{"formula": "Lu2Mn2O7", "sg": "Fd-3m, no. 227", "xc": "r²SCAN+U", "shear modulus of elasticity [GPa]": 126, "Young's modulus (Y) [GPa]": 317, "Poisson's ratio (μ)": 0.26, "theoretical density [g cm⁻³]": 8.04, "bulk modulus −V(∂P/∂V) [GPa]": 216, "universal elastic anisotropy (A_U)": 0.00}
{"formula": "Ag2S (silver(I) sulfide)", "sg": "Cmcm, no. 63", "xc": "DFT-r2SCAN", "shear modulus of elasticity [GPa]": 9.3, "Young's modulus (Y) [GPa]": 25.6, "Poisson's ratio (μ)": 0.38, "theoretical density [g cm⁻³]": 6.73, "bulk modulus −V(∂P/∂V) [GPa]": 24.2, "universal elastic anisotropy (A_U)": 2.4, "measured": "Ag2S (α, monoclinic, P21/c): density = 7.23 g/cm³"}
{"formula": "Ca3FeAlZr2SiO12", "sg": "I-42d, no. 122", "xc": "r²SCAN+U", "shear modulus of elasticity [GPa]": 70.0, "Young's modulus (Y) [GPa]": 178, "Poisson's ratio (μ)": 0.28, "theoretical density [g cm⁻³]": 4.08, "bulk modulus −V(∂P/∂V) [GPa]": 133, "universal elastic anisotropy (A_U)": 0.13}
{"formula": "SrCo3O(PO4)3", "sg": "P21/m, no. 11", "xc": "r²SCAN+U", "shear modulus of elasticity [GPa]": 41.8, "Young's modulus (Y) [GPa]": 109, "Poisson's ratio (μ)": 0.31, "theoretical density [g cm⁻³]": 3.96, "bulk modulus −V(∂P/∂V) [GPa]": 88.0, "universal elastic anisotropy (A_U)": 0.69}
{"formula": "RhPd6Pt", "sg": "P4/mmm, no. 123", "xc": "DFT-r2SCAN", "shear modulus of elasticity [GPa]": 68.6, "Young's modulus (Y) [GPa]": 184, "Poisson's ratio (μ)": 0.34, "theoretical density [g cm⁻³]": 13.1, "bulk modulus −V(∂P/∂V) [GPa]": 198, "universal elastic anisotropy (A_U)": 0.96}
{"formula": "MgCr3(SO4)6", "sg": "R3, no. 146", "xc": "r²SCAN+U", "shear modulus of elasticity [GPa]": 40.6, "Young's modulus (Y) [GPa]": 98.9, "Poisson's ratio (μ)": 0.22, "theoretical density [g cm⁻³]": 2.95, "bulk modulus −V(∂P/∂V) [GPa]": 58.6, "universal elastic anisotropy (A_U)": 0.45}
{"formula": "Zr3O3N2", "sg": "Cm, no. 8", "xc": "DFT-r2SCAN", "shear modulus of elasticity [GPa]": 72.6, "Young's modulus (Y) [GPa]": 193, "Poisson's ratio (μ)": 0.33, "theoretical density [g cm⁻³]": 5.06, "bulk modulus −V(∂P/∂V) [GPa]": 184, "universal elastic anisotropy (A_U)": 0.97}
{"formula": "SrRhSi", "sg": "P213, no. 198", "xc": "DFT-r2SCAN", "shear modulus of elasticity [GPa]": 11.6, "Young's modulus (Y) [GPa]": 33.3, "Poisson's ratio (μ)": 0.43, "theoretical density [g cm⁻³]": 5.36, "bulk modulus −V(∂P/∂V) [GPa]": 81.3, "universal elastic anisotropy (A_U)": 0.96}
{"formula": "Ti2IrAl3", "sg": "P63/mmc, no. 194", "xc": "DFT-r2SCAN", "shear modulus of elasticity [GPa]": 93.0, "Young's modulus (Y) [GPa]": 232, "Poisson's ratio (μ)": 0.25, "theoretical density [g cm⁻³]": 6.59, "bulk modulus −V(∂P/∂V) [GPa]": 151, "universal elastic anisotropy (A_U)": 0.06}
{"formula": "AgPdO2", "sg": "P2/m, no. 10", "xc": "DFT-r2SCAN", "shear modulus of elasticity [GPa]": 35.2, "Young's modulus (Y) [GPa]": 97.1, "Poisson's ratio (μ)": 0.38, "theoretical density [g cm⁻³]": 7.75, "bulk modulus −V(∂P/∂V) [GPa]": 131, "universal elastic anisotropy (A_U)": 2.6}
{"formula": "InAlCrF6", "sg": "C2, no. 5", "xc": "r²SCAN+U", "shear modulus of elasticity [GPa]": 12.4, "Young's modulus (Y) [GPa]": 33.3, "Poisson's ratio (μ)": 0.34, "theoretical density [g cm⁻³]": 3.54, "bulk modulus −V(∂P/∂V) [GPa]": 31.7, "universal elastic anisotropy (A_U)": 0.97}
{"formula": "NbRh5Zn2", "sg": "I4/mmm, no. 139", "xc": "DFT-r2SCAN", "shear modulus of elasticity [GPa]": 111, "Young's modulus (Y) [GPa]": 285, "Poisson's ratio (μ)": 0.29, "theoretical density [g cm⁻³]": 11, "bulk modulus −V(∂P/∂V) [GPa]": 227, "universal elastic anisotropy (A_U)": 0.80}